Computed values

beta-potassium silanide in Pnma, orthorhombic; TM; computed widest DOS gap near the Fermi level E$_{F}$ 2.686 eV; computed electronic gap between occupied and empty levels 2.686 eV
CdK$_{2}$CsF$_{5}$ in Immm, orthorhombic; PBEsol; Hill shear modulus 15.67 GPa; E$_{VRH}$ 41.19 GPa; ν (Hill average) 0.314; polycrystalline longitudinal elastic wave velocity v$_{l}$ 3.800 km/s; shear sound speed (polycrystalline) 1.979 km/s
Tl2CS3 in C2/c; r2SCAN; unit-cell edge length a 11.02 Å; length of lattice vector b 6.796 Å; cell parameter along the c axis 9.314 Å; density 5.596 g/cm^3; mean NN distance 2.173 Å; conventional unit cell angle β 118.4 °
Y2AuCuSi2 in P-6m2, neutral Au vacancy, 24-atom cell; HSE06; DOS near E$_{F}$ (about ±0.4 eV) 0.269 states/eV per atom
VMo4 in C2/m, (100) surface, 6.3 Å film; PET-OMat-S (machine-learned potential); surface energy γ 2.87 J m⁻²
VAgF$_{6}$ in C2/m, monoclinic, (100) facet, slab thickness = 7.8 Å; HSE06; E$_{vac}$ − E$_{CBM}$ 6.41 eV
Ta4W3 in I4/mmm, neutral W vacancy (next to 4 Ta and 4 W), 35-atom cell; r2SCAN; DOS near E$_{F}$ (about ±0.4 eV) 0.875 states/eV per atom
W$_{2}$NbGe$_{2}$Si$_{4}$ in I4mm, tetragonal; r²SCAN+SOC; computed electronic band gap 0.00 eV
hexagonal BaNiO3(11-20) surface in P6_3mc, 8.4 Å film; HSE12; E$_{vac}$ − E$_{VBM}$ 6.79 eV
W$_{6}$S$_{8}$Te$_{3}$Se in Cm, monoclinic; rev-vdW-DF2; mean bond length at the Se site for 3-fold coordination 2.526 Å; mean bond length at the Te site for 3-fold coordination 2.707 Å
SnNiAuIn in C2/m, monoclinic, (010) facet, slab thickness = 8.3 Å; r2SCAN; computed electronic band gap 0.00 eV
Sc2AgGa in Fm-3m, neutral Ga-on-Ag antisite, 32-atom cell, from the pure elements; PBEsol; defect formation energy -0.55 eV
PbSe (lead selenide) in P6$_{3}$/mmc, hexagonal, (10$\bar{1}$0) facet, slab thickness = 10.9 Å; HSE12+SOC; E$_{vac}$ − E$_{CBM}$ 4.36 eV [experiment: PbSe (Fm-3m): electron affinity = 4.2 eV]
Ti2PtAgAl2 in P-6m2, (11-20) surface, 8.8 Å film; optB88-vdW; DOS near E$_{F}$ (about ±0.2 eV) 0.972 states/eV per atom
Ag$_{8}$Ir in I4/mmm, tetragonal, neutral missing Ag atom (next to 11 Ag and 1 Ir), supercell of 27 atoms; BEEF-vdW; DOS near E$_{F}$ (about ±0.4 eV) 0.483 states/eV per atom
Zn$_{3}$Cd$_{2}$S$_{2}$Se$_{3}$ in Imm2, orthorhombic; Stillinger-Weber (force field); compression modulus 67 GPa
GaSeF in Pnnm, orthorhombic; SevenNet-l3i5+D3(BJ) (machine-learned potential); Hill shear modulus 16.93 GPa; E$_{VRH}$ 42.36 GPa; ν (Hill average) 0.251
PtCo$_{2}$Si$_{2}$ in P4/mbm, tetragonal; MACE-MPA-0 (machine-learned potential); E$_{f}$ -0.48 eV atom⁻¹
Ti2NbRh3 in P4/mmm; rMS-RPBEl; DOS near E$_{F}$ (about ±0.4 eV) 0.919 states/eV per atom
Rh$_{6}$Fe$_{2}$B in Fm$\bar{3}$m, cubic; r2SCAN; DOS near E$_{F}$ (about ±0.2 eV) 0.589 states/eV per atom; spin polarization ratio near the Fermi energy 26.02 %; Hill shear modulus 100.6 GPa; E$_{VRH}$ 264.4 GPa; single-crystal elastic constant C11 354.6 GPa; single-crystal elastic constant C12 178.6 GPa
Mo2Ir5Pt in Amm2, neutral Ir vacancy (site 2 of 3), 32-atom cell, from the pure elements; PET-OMAD-S (machine-learned potential); defect formation energy 2.33 eV
AlCu$_{2}$IrSc$_{4}$ in R$\bar{3}$m, rhombohedral, Cu-site Zn, substituted fraction x = 1/8; r2SCAN; DOS near E$_{F}$ (about ±0.4 eV) 0.564 states/eV per atom
PdSc in Cmcm, orthorhombic, (001) facet, slab thickness = 8.9 Å; PBEsol; surface energy γ 1.59 J m⁻²
HfSSe in C2/m, sheet, 3 layers; HISS; computed electronic band gap 1.75 eV